Computed values

r2SCAN+rVV10 run on Sr2PdC6H3 [P-3c1] finished: crystal density = 4.09 g cm⁻³, atomization energy per atom = 5.28 eV per atom, DOS at EF = 0.206 per eV per atom